Relaxed structures from a DFT study of aniline adsorbed on Cu(100), with half a layer of Cl in fourfold hollows (c(2×2))

They can include metastable forms and reference structures, such as a clean host or a free molecule. Learned potentials proposed many of the starting structures, and made any amorphous part.

A slab (C6Cl8Cu64H7N), relaxed in r2SCAN+rVV10 with the first 32 atoms held:
86
Lattice="10.07 0 0 0 10.07 0 0 0 28" pbc="T T F"
Cu 1.259 1.259 5
Cu 3.776 1.259 5
Cu 6.294 1.259 5
Cu 8.811 1.259 5
Cu 1.259 3.776 5
Cu 3.776 3.776 5
Cu 6.294 3.776 5
Cu 8.811 3.776 5
Cu 1.259 6.294 5
Cu 3.776 6.294 5
Cu 6.294 6.294 5
Cu 8.811 6.294 5
Cu 1.259 8.811 5
Cu 3.776 8.811 5
Cu 6.294 8.811 5
Cu 8.811 8.811 5
Cu 0 0 6.78
Cu 2.518 0 6.78
Cu 5.035 0 6.78
Cu 7.553 0 6.78
Cu 0 2.518 6.78
Cu 2.518 2.518 6.78
Cu 5.035 2.518 6.78
Cu 7.553 2.518 6.78
Cu 0 5.035 6.78
Cu 2.518 5.035 6.78
Cu 5.035 5.035 6.78
Cu 7.553 5.035 6.78
Cu 0 7.553 6.78
Cu 2.518 7.553 6.78
Cu 5.035 7.553 6.78
Cu 7.553 7.553 6.78
Cu 1.26 1.261 8.582
Cu 3.777 1.259 8.571
Cu 6.293 1.26 8.585
Cu 8.811 1.263 8.567
Cu 1.259 3.777 8.571
Cu 3.776 3.777 8.585
Cu 6.294 3.777 8.571
Cu 8.813 3.777 8.585
Cu 1.26 6.292 8.583
Cu 3.777 6.294 8.571
Cu 6.294 6.293 8.585
Cu 8.811 6.29 8.567
Cu 1.263 8.812 8.566
Cu 3.776 8.812 8.588
Cu 6.291 8.812 8.568
Cu 8.812 8.812 8.572
Cu 0.005 0.005 10.353
Cu 2.518 0.001 10.368
Cu 5.035 0 10.369
Cu 7.55 0.004 10.356
Cu 0 2.519 10.37
Cu 2.518 2.518 10.369
Cu 5.035 2.519 10.367
Cu 7.553 2.519 10.367
Cu 0 5.035 10.371
Cu 2.518 5.036 10.37
Cu 5.036 5.036 10.369
Cu 7.553 5.035 10.369
Cu 0.005 7.548 10.353
Cu 7.55 7.549 10.356
Cu 2.518 7.552 10.37
Cu 5.035 7.554 10.37
Cl 8.822 8.812 11.949
Cl 1.26 1.26 12.025
Cl 6.286 1.256 12.037
Cl 3.779 3.779 12.029
Cl 8.803 3.776 12.032
Cl 1.257 6.295 12.027
Cl 6.29 6.303 12.042
Cl 3.769 8.812 12.044
H 5.671 8.034 14.405
H 5.678 9.716 14.39
N 6.09 8.877 14.766
H 7.638 0.949 14.919
C 7.461 8.873 14.907
C 8.175 0.009 14.986
H 7.622 6.727 14.958
C 8.166 7.664 15.007
C 9.544 7.668 15.149
C 9.552 10.068 15.129
H 0.017 0.939 15.178
H 0.003 6.723 15.21
C 0.182 8.866 15.203
H 1.259 8.863 15.309

A slab (C6Cl8Cu64H7N), relaxed in r2SCAN+rVV10 with the first 32 atoms held:
86
Lattice="10.07 0 0 0 10.07 0 0 0 28" pbc="T T F"
Cu 1.259 1.259 5
Cu 3.776 1.259 5
Cu 6.294 1.259 5
Cu 8.811 1.259 5
Cu 1.259 3.776 5
Cu 3.776 3.776 5
Cu 6.294 3.776 5
Cu 8.811 3.776 5
Cu 1.259 6.294 5
Cu 3.776 6.294 5
Cu 6.294 6.294 5
Cu 8.811 6.294 5
Cu 1.259 8.811 5
Cu 3.776 8.811 5
Cu 6.294 8.811 5
Cu 8.811 8.811 5
Cu 0 0 6.78
Cu 2.518 0 6.78
Cu 5.035 0 6.78
Cu 7.553 0 6.78
Cu 0 2.518 6.78
Cu 2.518 2.518 6.78
Cu 5.035 2.518 6.78
Cu 7.553 2.518 6.78
Cu 0 5.035 6.78
Cu 2.518 5.035 6.78
Cu 5.035 5.035 6.78
Cu 7.553 5.035 6.78
Cu 0 7.553 6.78
Cu 2.518 7.553 6.78
Cu 5.035 7.553 6.78
Cu 7.553 7.553 6.78
Cu 1.258 1.26 8.584
Cu 3.776 1.259 8.57
Cu 6.294 1.26 8.587
Cu 8.811 1.258 8.571
Cu 1.258 3.776 8.571
Cu 3.774 3.776 8.582
Cu 6.294 3.772 8.567
Cu 8.813 3.776 8.584
Cu 1.258 6.293 8.585
Cu 3.772 6.294 8.566
Cu 6.294 6.293 8.572
Cu 8.815 6.294 8.568
Cu 1.258 8.812 8.571
Cu 3.775 8.812 8.584
Cu 6.294 8.815 8.568
Cu 8.812 8.812 8.586
Cu 2.516 0.001 10.365
Cu 5.036 0.001 10.366
Cu 7.552 0 10.37
Cu 10.069 -0.001 10.37
Cu -0.001 2.518 10.37
Cu 2.517 2.518 10.368
Cu 5.035 2.517 10.369
Cu 7.553 2.517 10.37
Cu 0.001 5.036 10.371
Cu 2.517 5.035 10.37
Cu 5.03 5.031 10.353
Cu 7.556 5.032 10.354
Cu 0.001 7.553 10.37
Cu 2.516 7.553 10.367
Cu 5.031 7.555 10.355
Cu 7.555 7.555 10.357
Cl 1.252 1.255 12.028
Cl 6.296 1.26 12.045
Cl 3.774 3.769 12.023
Cl 8.809 3.78 12.028
Cl 1.265 6.3 12.032
Cl 6.285 6.283 11.954
Cl 3.78 8.826 12.031
Cl 8.802 8.807 12.046
H 5.542 9.469 14.376
H 7.208 9.253 14.465
H 3.971 7.701 14.848
N 6.302 8.953 14.79
C 6.12 7.593 14.928
C 4.828 7.045 14.95
H 3.646 5.272 15.084
C 4.651 5.678 15.085
C 7.219 6.736 15.08
H 8.222 7.151 15.071
C 5.746 4.827 15.213
C 7.027 5.371 15.22
H 5.602 3.758 15.313
H 7.89 4.723 15.324

A slab (C6Cl8Cu64H7N), relaxed in r2SCAN+rVV10 with the first 32 atoms held:
86
Lattice="10.07 0 0 0 10.07 0 0 0 28" pbc="T T F"
Cu 1.259 1.259 5
Cu 3.776 1.259 5
Cu 6.294 1.259 5
Cu 8.811 1.259 5
Cu 1.259 3.776 5
Cu 3.776 3.776 5
Cu 6.294 3.776 5
Cu 8.811 3.776 5
Cu 1.259 6.294 5
Cu 3.776 6.294 5
Cu 6.294 6.294 5
Cu 8.811 6.294 5
Cu 1.259 8.811 5
Cu 3.776 8.811 5
Cu 6.294 8.811 5
Cu 8.811 8.811 5
Cu 0 0 6.78
Cu 2.518 0 6.78
Cu 5.035 0 6.78
Cu 7.553 0 6.78
Cu 0 2.518 6.78
Cu 2.518 2.518 6.78
Cu 5.035 2.518 6.78
Cu 7.553 2.518 6.78
Cu 0 5.035 6.78
Cu 2.518 5.035 6.78
Cu 5.035 5.035 6.78
Cu 7.553 5.035 6.78
Cu 0 7.553 6.78
Cu 2.518 7.553 6.78
Cu 5.035 7.553 6.78
Cu 7.553 7.553 6.78
Cu 1.26 1.257 8.583
Cu 3.777 1.259 8.571
Cu 6.293 1.258 8.585
Cu 8.811 1.255 8.567
Cu 1.263 3.776 8.566
Cu 3.776 3.776 8.588
Cu 6.291 3.776 8.568
Cu 8.812 3.776 8.572
Cu 1.26 6.296 8.582
Cu 3.777 6.294 8.571
Cu 6.293 6.295 8.585
Cu 8.811 6.298 8.567
Cu 1.259 8.811 8.571
Cu 3.776 8.811 8.585
Cu 6.294 8.811 8.571
Cu 8.813 8.812 8.586
Cu 0 -0.001 10.37
Cu 2.518 0 10.369
Cu 5.035 0 10.368
Cu 0.005 2.513 10.353
Cu 2.518 2.517 10.369
Cu 5.035 2.518 10.37
Cu 7.55 2.514 10.356
Cu 0.005 5.04 10.352
Cu 2.518 5.035 10.369
Cu 5.035 5.034 10.368
Cu 7.55 5.039 10.356
Cu 0 7.553 10.37
Cu 2.518 7.552 10.369
Cu 5.035 7.552 10.368
Cu 7.552 7.553 10.368
Cu 7.553 10.069 10.368
Cl 8.824 3.779 11.949
Cl 1.259 1.258 12.026
Cl 6.294 1.263 12.041
Cl 3.772 3.773 12.043
Cl 1.263 6.293 12.025
Cl 6.286 6.285 12.038
Cl 3.781 8.812 12.029
Cl 8.806 8.807 12.032
H 5.729 2.866 14.42
H 5.654 4.545 14.403
N 6.106 3.728 14.781
C 7.477 3.79 14.916
H 7.549 5.942 14.928
H 7.743 1.653 14.966
C 8.24 2.617 15.014
C 8.131 5.029 14.991
C 9.508 5.085 15.129
H 0.121 1.771 15.216
C 9.617 2.688 15.153
C 0.195 3.919 15.203
H 9.996 6.052 15.173
H 1.272 3.968 15.306

A slab (C6Cl8Cu64H7N), relaxed in r2SCAN+rVV10 with the first 32 atoms held:
86
Lattice="10.07 0 0 0 10.07 0 0 0 28" pbc="T T F"
Cu 1.259 1.259 5
Cu 3.776 1.259 5
Cu 6.294 1.259 5
Cu 8.811 1.259 5
Cu 1.259 3.776 5
Cu 3.776 3.776 5
Cu 6.294 3.776 5
Cu 8.811 3.776 5
Cu 1.259 6.294 5
Cu 3.776 6.294 5
Cu 6.294 6.294 5
Cu 8.811 6.294 5
Cu 1.259 8.811 5
Cu 3.776 8.811 5
Cu 6.294 8.811 5
Cu 8.811 8.811 5
Cu 0 0 6.78
Cu 2.518 0 6.78
Cu 5.035 0 6.78
Cu 7.553 0 6.78
Cu 0 2.518 6.78
Cu 2.518 2.518 6.78
Cu 5.035 2.518 6.78
Cu 7.553 2.518 6.78
Cu 0 5.035 6.78
Cu 2.518 5.035 6.78
Cu 5.035 5.035 6.78
Cu 7.553 5.035 6.78
Cu 0 7.553 6.78
Cu 2.518 7.553 6.78
Cu 5.035 7.553 6.78
Cu 7.553 7.553 6.78
Cu 1.259 1.259 8.572
Cu 3.78 1.258 8.568
Cu 6.293 1.26 8.585
Cu 8.807 1.259 8.567
Cu 1.259 3.781 8.566
Cu 3.778 3.777 8.583
Cu 6.294 3.776 8.571
Cu 8.809 3.777 8.583
Cu 1.259 6.294 8.587
Cu 3.776 6.294 8.571
Cu 6.293 6.293 8.585
Cu 8.811 6.294 8.57
Cu 1.259 8.808 8.568
Cu 3.777 8.811 8.586
Cu 6.293 8.811 8.571
Cu 8.81 8.811 8.585
Cu 5.035 0 10.37
Cu 7.551 0 10.367
Cu 2.521 2.521 10.354
Cu 5.035 2.518 10.371
Cu 7.551 2.518 10.37
Cu 10.065 2.522 10.353
Cu -0.001 5.036 10.368
Cu 2.518 5.036 10.369
Cu 5.034 5.035 10.37
Cu 7.552 5.035 10.369
Cu 0.001 7.552 10.368
Cu 2.517 7.553 10.37
Cu 5.034 7.553 10.37
Cu 7.551 7.552 10.367
Cu 2.52 10.067 10.357
Cu 10.066 10.067 10.355
Cl 1.254 1.27 11.951
Cl 6.296 1.252 12.032
Cl 3.775 3.775 12.027
Cl 8.81 3.78 12.024
Cl 1.259 6.289 12.043
Cl 6.29 6.298 12.028
Cl 3.767 8.811 12.043
Cl 8.814 8.802 12.035
H 0.363 8.166 14.386
H 2.042 8.226 14.435
N 1.176 8.61 14.781
H 9.042 0.003 14.89
C 1.123 9.981 14.918
H 3.26 0.156 15.01
C 9.959 0.576 14.971
C 2.301 0.663 15.042
C 9.913 1.954 15.112
H 8.95 2.451 15.139
C 2.241 2.04 15.184
C 1.015 2.7 15.212
H 3.162 2.604 15.266
H 0.972 3.776 15.317

A slab (C6Cl8Cu64H7N), relaxed in r2SCAN+rVV10 with the first 32 atoms held:
86
Lattice="10.07 0 0 0 10.07 0 0 0 28" pbc="T T F"
Cu 1.259 1.259 5
Cu 3.776 1.259 5
Cu 6.294 1.259 5
Cu 8.811 1.259 5
Cu 1.259 3.776 5
Cu 3.776 3.776 5
Cu 6.294 3.776 5
Cu 8.811 3.776 5
Cu 1.259 6.294 5
Cu 3.776 6.294 5
Cu 6.294 6.294 5
Cu 8.811 6.294 5
Cu 1.259 8.811 5
Cu 3.776 8.811 5
Cu 6.294 8.811 5
Cu 8.811 8.811 5
Cu 0 0 6.78
Cu 2.518 0 6.78
Cu 5.035 0 6.78
Cu 7.553 0 6.78
Cu 0 2.518 6.78
Cu 2.518 2.518 6.78
Cu 5.035 2.518 6.78
Cu 7.553 2.518 6.78
Cu 0 5.035 6.78
Cu 2.518 5.035 6.78
Cu 5.035 5.035 6.78
Cu 7.553 5.035 6.78
Cu 0 7.553 6.78
Cu 2.518 7.553 6.78
Cu 5.035 7.553 6.78
Cu 7.553 7.553 6.78
Cu 1.25 1.273 8.55
Cu 1.248 8.825 8.539
Cu 8.793 8.824 8.54
Cu 3.78 1.248 8.576
Cu 6.305 1.248 8.592
Cu 8.825 1.252 8.556
Cu 1.26 3.781 8.584
Cu 3.782 3.776 8.581
Cu 6.302 3.772 8.566
Cu 8.823 3.765 8.593
Cu 1.254 6.293 8.595
Cu 3.778 6.293 8.576
Cu 6.292 6.293 8.581
Cu 8.82 6.289 8.571
Cu 3.772 8.815 8.599
Cu 6.284 8.813 8.582
Cu 7.627 -0.001 10.341
Cu 2.527 2.505 10.345
Cu 7.557 7.545 10.337
Cu 0.005 7.649 10.294
Cu 2.497 7.567 10.343
Cu 2.419 10.054 10.316
Cu 0.013 2.441 10.354
Cu 5.05 2.511 10.362
Cu 7.566 2.516 10.357
Cu 2.534 5.044 10.377
Cu 5.047 5.028 10.363
Cu 7.565 5.025 10.362
Cu 0.015 5.059 10.384
Cu 5.021 7.538 10.383
Cu 5.017 10.063 10.389
Cl 8.838 8.799 11.936
Cl 1.283 1.2 11.995
Cl 6.352 1.252 12.019
Cl 3.789 3.733 12.026
Cl 8.886 3.753 12.026
Cl 6.345 6.26 12.028
Cl 1.352 6.23 12.188
Cu 1.238 8.778 12.223
Cl 3.933 8.78 12.169
N 1.329 8.881 14.286
H 1.919 9.676 14.51
H 1.798 8.037 14.6
H 0.02 1.085 14.727
C 0.02 9.009 14.852
C 9.516 0.199 14.977
H 9.8 6.886 15.014
C 9.353 7.866 15.144
C 8.191 0.311 15.376
H 7.74 1.293 15.451
C 8.03 7.989 15.546
C 7.442 9.244 15.656
H 7.453 7.097 15.754
H 6.405 9.335 15.953

A slab (C6Cl8Cu64H7N), relaxed in rev-vdW-DF2 with the first 32 atoms held:
86
Lattice="10.204 0 0 0 10.204 0 0 0 28.3724" pbc="T T F"
Cu 1.276 1.276 5.066
Cu 3.826 1.276 5.066
Cu 6.378 1.276 5.066
Cu 8.928 1.276 5.066
Cu 1.276 3.826 5.066
Cu 3.826 3.826 5.066
Cu 6.378 3.826 5.066
Cu 8.928 3.826 5.066
Cu 1.276 6.378 5.066
Cu 3.826 6.378 5.066
Cu 6.378 6.378 5.066
Cu 8.928 6.378 5.066
Cu 1.276 8.928 5.066
Cu 3.826 8.928 5.066
Cu 6.378 8.928 5.066
Cu 8.928 8.928 5.066
Cu 0 0 6.87
Cu 2.551 0 6.87
Cu 5.102 0 6.87
Cu 7.653 0 6.87
Cu 0 2.551 6.87
Cu 2.551 2.551 6.87
Cu 5.102 2.551 6.87
Cu 7.653 2.551 6.87
Cu 0 5.102 6.87
Cu 2.551 5.102 6.87
Cu 5.102 5.102 6.87
Cu 7.653 5.102 6.87
Cu 0 7.653 6.87
Cu 2.551 7.653 6.87
Cu 5.102 7.653 6.87
Cu 7.653 7.653 6.87
Cu 1.277 1.278 8.692
Cu 3.827 1.276 8.682
Cu 6.377 1.277 8.696
Cu 8.928 1.28 8.678
Cu 1.276 3.826 8.682
Cu 3.826 3.826 8.695
Cu 6.378 3.826 8.681
Cu 8.93 3.826 8.695
Cu 1.277 6.375 8.692
Cu 3.827 6.378 8.681
Cu 6.377 6.376 8.695
Cu 8.928 6.373 8.677
Cu 1.28 8.929 8.677
Cu 3.826 8.929 8.698
Cu 6.375 8.929 8.679
Cu 8.929 8.929 8.681
Cu 0.005 0.005 10.479
Cu 2.552 0 10.496
Cu 5.102 -0.001 10.497
Cu 7.65 0.004 10.483
Cu 0 2.551 10.498
Cu 2.551 2.551 10.497
Cu 5.103 2.55 10.496
Cu 7.653 2.552 10.496
Cu 0 5.101 10.497
Cu 2.552 5.101 10.496
Cu 5.102 5.101 10.494
Cu 7.654 5.1 10.495
Cu 0.006 7.647 10.478
Cu 7.65 7.648 10.482
Cu 2.552 7.653 10.496
Cu 5.102 7.654 10.496
Cl 8.943 8.924 12.091
Cl 1.278 1.275 12.171
Cl 6.377 1.267 12.189
Cl 3.834 3.822 12.173
Cl 8.923 3.827 12.177
Cl 1.283 6.373 12.168
Cl 6.37 6.379 12.184
Cl 3.823 8.928 12.19
H 5.846 8.056 14.563
H 5.882 9.755 14.591
N 6.292 8.89 14.933
H 7.88 0.81 15.137
H 7.791 6.696 15.068
C 8.353 7.63 15.146
C 7.665 8.859 15.078
C 8.403 10.056 15.186
H 0.048 6.646 15.325
C 9.735 7.607 15.29
C 9.786 10.017 15.331
H 0.138 0.75 15.397
C 0.261 8.796 15.377
H 1.347 8.772 15.481

A slab (C6Cl8Cu64H7N), relaxed in vdW-DF2 with the first 32 atoms held:
86
Lattice="10.6168 0 0 0 10.6168 0 0 0 29.5204" pbc="T T F"
Cu 1.327 1.327 5.272
Cu 3.981 1.327 5.272
Cu 6.636 1.327 5.272
Cu 9.289 1.327 5.272
Cu 1.327 3.981 5.272
Cu 3.981 3.981 5.272
Cu 6.636 3.981 5.272
Cu 9.289 3.981 5.272
Cu 1.327 6.636 5.272
Cu 3.981 6.636 5.272
Cu 6.636 6.636 5.272
Cu 9.289 6.636 5.272
Cu 1.327 9.289 5.272
Cu 3.981 9.289 5.272
Cu 6.636 9.289 5.272
Cu 9.289 9.289 5.272
Cu 0 0 7.148
Cu 2.655 0 7.148
Cu 5.308 0 7.148
Cu 7.963 0 7.148
Cu 0 2.655 7.148
Cu 2.655 2.655 7.148
Cu 5.308 2.655 7.148
Cu 7.963 2.655 7.148
Cu 0 5.308 7.148
Cu 2.655 5.308 7.148
Cu 5.308 5.308 7.148
Cu 7.963 5.308 7.148
Cu 0 7.963 7.148
Cu 2.655 7.963 7.148
Cu 5.308 7.963 7.148
Cu 7.963 7.963 7.148
Cu 1.351 1.326 9.045
Cu 3.959 1.328 9.044
Cu 6.652 1.338 9.033
Cu 9.277 1.337 9.032
Cu 1.309 3.982 9.042
Cu 4.004 3.983 9.046
Cu 6.612 3.983 9.045
Cu 9.314 3.982 9.042
Cu 1.351 6.638 9.045
Cu 3.96 6.636 9.045
Cu 6.652 6.626 9.034
Cu 9.277 6.627 9.033
Cu 1.31 9.29 9.047
Cu 3.998 9.29 9.043
Cu 6.609 9.29 9.029
Cu 9.323 9.29 9.032
Cu 7.959 0.06 10.848
Cu 7.96 7.904 10.85
Cu 2.658 0.036 10.909
Cu 2.654 2.612 10.902
Cu 7.964 2.619 10.899
Cu 0 2.698 10.902
Cu 5.308 2.693 10.904
Cu 0.001 5.266 10.902
Cu 5.309 5.275 10.909
Cu 7.965 5.343 10.901
Cu 2.655 5.353 10.901
Cu 2.658 7.927 10.909
Cu 0.005 8 10.905
Cu 5.307 8.003 10.892
Cu 0.004 10.58 10.905
Cu 5.308 10.577 10.889
Cl 8.086 9.293 12.693
Cl 0.035 1.343 12.794
Cl 5.343 1.304 12.806
Cl 2.724 3.985 12.786
Cl 7.958 3.978 12.797
Cl 0.028 6.621 12.794
Cl 5.358 6.665 12.815
Cl 2.653 9.288 12.821
H 4.95 8.439 14.982
H 4.875 10.137 14.954
N 5.326 9.312 15.328
H 6.738 0.927 15.645
C 6.663 9.377 15.647
H 6.933 7.227 15.706
C 7.308 0.018 15.796
C 7.418 8.188 15.833
C 8.664 0.074 16.09
C 8.773 8.263 16.128
H 9.152 1.036 16.174
H 9.345 7.351 16.241
C 9.409 9.51 16.255
H 10.468 9.561 16.467

A slab (Cl8Cu64), relaxed in vdW-DF2 with the first 32 atoms held:
72
Lattice="10.6168 0 0 0 10.6168 0 0 0 29.5204" pbc="T T F"
Cu 1.327 1.327 5.272
Cu 3.981 1.327 5.272
Cu 6.636 1.327 5.272
Cu 9.289 1.327 5.272
Cu 1.327 3.981 5.272
Cu 3.981 3.981 5.272
Cu 6.636 3.981 5.272
Cu 9.289 3.981 5.272
Cu 1.327 6.636 5.272
Cu 3.981 6.636 5.272
Cu 6.636 6.636 5.272
Cu 9.289 6.636 5.272
Cu 1.327 9.289 5.272
Cu 3.981 9.289 5.272
Cu 6.636 9.289 5.272
Cu 9.289 9.289 5.272
Cu 0 0 7.148
Cu 2.655 0 7.148
Cu 5.308 0 7.148
Cu 7.963 0 7.148
Cu 0 2.655 7.148
Cu 2.655 2.655 7.148
Cu 5.308 2.655 7.148
Cu 7.963 2.655 7.148
Cu 0 5.308 7.148
Cu 2.655 5.308 7.148
Cu 5.308 5.308 7.148
Cu 7.963 5.308 7.148
Cu 0 7.963 7.148
Cu 2.655 7.963 7.148
Cu 5.308 7.963 7.148
Cu 7.963 7.963 7.148
Cu 1.348 1.328 9.039
Cu 3.962 1.327 9.039
Cu 6.657 1.327 9.039
Cu 9.27 1.327 9.039
Cu 1.307 3.982 9.039
Cu 4.002 3.982 9.039
Cu 6.616 3.982 9.039
Cu 9.311 3.982 9.04
Cu 1.348 6.636 9.039
Cu 3.962 6.636 9.039
Cu 6.657 6.636 9.039
Cu 9.27 6.636 9.039
Cu 1.308 9.29 9.039
Cu 4.003 9.29 9.04
Cu 6.616 9.29 9.04
Cu 9.311 9.29 9.039
Cu 2.656 0.044 10.897
Cu 7.966 0.044 10.898
Cu 2.657 2.61 10.897
Cu 7.965 2.61 10.897
Cu 0.003 2.698 10.898
Cu 5.311 2.699 10.896
Cu 0.003 5.265 10.898
Cu 5.311 5.264 10.896
Cu 2.657 5.353 10.897
Cu 7.965 5.353 10.897
Cu 2.656 7.919 10.897
Cu 7.966 7.919 10.897
Cu 0.003 8.007 10.896
Cu 5.311 8.007 10.898
Cu 0.003 10.573 10.896
Cu 5.311 10.574 10.898
Cl 5.285 1.331 12.767
Cl 10.591 1.324 12.767
Cl 2.624 3.981 12.767
Cl 7.943 3.982 12.767
Cl 5.282 6.632 12.767
Cl 10.593 6.639 12.767
Cl 2.635 9.291 12.767
Cl 7.932 9.289 12.768
